Computed values

- V3P (Pm-3n): SevenNet-0 (machine-learned potential) bulk modulus 193 GPa
- Ca2CdZnTe2Se2 (Pmm2): mTASK (remark: doubtful) hole mass (harmonic mean over directions) 1.476 m_e